compound  system  theory  remark  result
rutile SnO$_{2}$  substitutional Ga on the Sn site, defect charge +1, concentration 1e20 cm⁻³, carrier-phonon scattering not included  r²SCAN + T-matrix and Boltzmann transport  this method missed its lab check on dopants that give free carriers  avg. phonon-defect scattering rate (ΔM only, f = 1.5 THz) 0.13 ns⁻¹; avg. phonon-defect scattering rate (ΔM only, f = 2 THz) 0.46 ns⁻¹; avg. phonon-defect scattering rate (ΔM only, f = 3 THz) 3.2 ns⁻¹; avg. phonon-defect scattering rate (ΔM only, f = 4 THz) 17 ns⁻¹; avg. phonon-defect scattering rate (ΔM only, f = 6 THz) 30 ns⁻¹; avg. phonon-defect scattering rate (ΔM only, f = 8 THz) 24 ns⁻¹
adsorbate-free α-Al$_{2}$O$_{3}$(0001) surface  reaction SiH3* → SiH2* + H* (further dissociation; following SiH3(NiPr2) → SiH3* + NiPr2*; the grafted Si is bonded to one O of the surface), lateral cell area of 1.37 nm²  RPBE//r²SCAN+rVV10  not checked against measurements  reaction energy -0.34 eV; reaction energy into the product at the optimal site identified -0.61 eV
amorphous Ga-Zn oxide (Ga:Zn = 1:5)  O atom (bonded to 1 Ga and 3 Zn; 2.72 Å from the defect) at an O vacancy (charge 0; the missing O was bonded to 4 Zn; nearest metals Zn at 1.6 Å, Zn at 1.7 Å, Zn at 1.9 Å, Zn at 2.4 Å and Zn at 3.1 Å)  r2SCAN meta-GGA  not checked against measurements; a learned potential made the glass; with the core hole its sign may differ  initial-state contribution to the O 1s binding energy shift from the average over O atoms in the defect-free film 0.16 eV; defect-induced initial-state shift in the O 1s binding energy of the same atom 0.21 eV
wurtzite GaN  substitutional K on the Ga site, charge +1, spin 3/2, about Cs symmetry, nucleus: Ga with 4 N at 1.92 to 1.96 Å, 1.96 Å from the atom with the most spin, mean of 2 alike  PBEsol on HSE06 geometries  a state with opposed spins is lower; the ground state is unsure  C$_{Q}$(⁶⁹Ga) 14.6 MHz; net spin within the atom's Voronoi cell -0.001 electrons